Calculated properties

## NdMnO3 (Pnma)
DFT-HSE06 results
remark: 4f levels left out
calculated Eg (direct): 3.12 eV

## MgCr2Se4 (Fd-3m)
DFT-HSE06 results
calculated Eg (direct): 2.16 eV

## Ca6ZrS8 (Fm-3m)
DFT-HSE06 results
calculated Eg (direct): 3.07 eV

## Bi4As2Te3 (P-3m1, no. 164)
DFT-HSE06 results
calculated Eg (direct): 0.31 eV
calculated band gap in the presence of spin-orbit coupling: 0.00 eV

## double perovskite La2NiTiO6
r2SCAN+U+rVV10 results
calculated Eg (direct): 3.50 eV
calculated band gap in the presence of spin-orbit coupling: 3.47 eV

## NbSbO5 (C2/c)
DFT-HSE06 results
calculated Eg (direct): 4.22 eV

## Ca3GaN3 (P63/m, no. 176)
DFT-HSE06 results
calculated Eg (direct): 2.14 eV

## stoiberite (Cu5V2O10)
r2SCAN+U results
calculated Eg (direct): 0.84 eV

## Mg4GeN4 (P-1)
DFT-HSE06 results
calculated Eg (direct): 2.70 eV
calculated band gap in the presence of spin-orbit coupling: 2.70 eV
calculated density: 3.63 g cm⁻³
energy above the convex hull of competing phases: 25 meV atom⁻¹

## CdIn4P4Se (R3m, no. 160)
DFT-HSE06 results
calculated Eg (direct): 1.19 eV
calculated band gap in the presence of spin-orbit coupling: 1.14 eV

## double perovskite Sr2CaTeO6
DFT-HSE06 results
calculated Eg (direct): 5.48 eV

## CdAs2 (P41212, no. 92)
DFT-HSE06 results
calculated Eg (direct): 1.49 eV
calculated density: 5.26 g cm⁻³
energy above the convex hull of competing phases: -42 meV atom⁻¹
experiment: CdAs2 (tetragonal, I4122): density = 5.64 g/cm³